Calculated properties

zinc-blende TeZn, (110) facet, 8.7-Å-thick slab; LDA; calculated direct band gap 2.079 eV; vs experiment: bulk TeZn (cubic, F-43m): band gap 2.26 eV (300 K)